Formula; Symmetry; System; Theory; Ionization potential [eV]
Cs3PuO4(OH)2·3H2O; C2/c, monoclinic; (100) surface, outermost layer half a layer of CsO, subsurface H, from the bulk band edges; HSE06 hybrid DFT; 6.10
BaSb2F12; P-1, triclinic; (-111) surface, outermost layer F, subsurface half a layer of F, F, Sb, F, 2 F and Ba, from the bulk band edges; r2SCAN+rVV10; 10.77
BaMg2O3 (barium magnesium oxide); Immm, orthorhombic; (011) surface, outermost layer half a layer of Ba, subsurface O, from the bulk band edges; r2SCAN meta-GGA; 3.51
Sr3GaP3 (strontium gallium phosphide); Cmce, orthorhombic; (001) surface, outermost layer Sr, subsurface 2 Sr, from the bulk band edges; HSE06 hybrid DFT; 3.58
In2TeSe; P-6m2, hexagonal; (0001) surface, outermost layer Se, subsurface In, from the bulk band edges; r2SCAN+rVV10; 5.24
α-SrCN2; Pnma, orthorhombic; (100) surface, outermost layer N, subsurface Sr, from the bulk band edges; HSE06 hybrid DFT; 5.31
MgS (magnesium sulfide); R3m, rhombohedral; (01-12) surface, outermost layer half a layer of S, subsurface Mg, S, Mg and S, from the bulk band edges; HSE06 hybrid DFT; 7.40
FeMoO4 (iron molybdenum oxide); P2/c, monoclinic; (010) surface, outermost layer 2 O, subsurface Mo, from the bulk band edges; r2SCAN+U; 6.83